Computed values

Within vdW-DF3-opt2, hexagonal Rb2NaP (P63/mmc) (remark: without LO-TO splitting) is found to have a highest phonon wavenumber at q = 0 (without LO–TO splitting) of 170 cm^-1. Fe3Co2Mn (P-3m1) was studied in MACE-MPA-0 (machine-learned potential) (remark: without LO-TO splitting), where its highest phonon wavenumber at q = 0 (without LO–TO splitting) equals 255 cm^-1. monoclinic Ca5Cd (C2/m) was studied in PET-OMat-S (machine-learned potential) (remark: without LO-TO splitting), where its highest phonon wavenumber at q = 0 (without LO–TO splitting) equals 158 cm^-1. ZnCdVN3 (Cm) was studied in SevenNet-0+D3(BJ) (machine-learned potential) (remark: without LO-TO splitting), where its highest phonon wavenumber at q = 0 (without LO–TO splitting) equals 768 cm^-1. triclinic Cu4ZnSn (P-1) was studied in PET-OMat-S (machine-learned potential) (remark: without LO-TO splitting), where its highest phonon wavenumber at q = 0 (without LO–TO splitting) equals 205 cm^-1. rhombohedral C4F6 (R-3m) (+3% biaxial strain in the (0001) plane, other dimensions held) was studied in SevenNet-l3i5+D3(BJ) (machine-learned potential) (remark: without LO-TO splitting), where its highest phonon wavenumber at q = 0 (without LO–TO splitting) equals 2077 cm^-1. GeCO4 (I-4) was studied in vdW-DF-cx (remark: without LO-TO splitting), where its highest phonon wavenumber at q = 0 (without LO–TO splitting) equals 979 cm^-1. monoclinic Ba2GaSe4 (P21/c) was studied in DFT-PBEsol (remark: without LO-TO splitting), where its highest phonon wavenumber at q = 0 (without LO–TO splitting) equals 274 cm^-1. PbSb2O6-type SrSb2O6 (P-31m) was studied in DFT-PBEsol (remark: without LO-TO splitting), where its highest phonon wavenumber at q = 0 (without LO–TO splitting) equals 648 cm^-1. monoclinic C5H4Cl2OS2 (C2/c) was studied in HSE06+D3(BJ) (remark: without LO-TO splitting), where its highest phonon wavenumber at q = 0 (without LO–TO splitting) equals 3206 cm^-1. orthorhombic Fe3PtMn4 (Pmmm) was studied in PET-OMat-S (machine-learned potential) (remark: without LO-TO splitting), where its highest phonon wavenumber at q = 0 (without LO–TO splitting) equals 286 cm^-1. orthorhombic YGeNO2 (I212121) was studied in MACE-MPA-0 (machine-learned potential) (remark: without LO-TO splitting), where its highest phonon wavenumber at q = 0 (without LO–TO splitting) equals 803 cm^-1.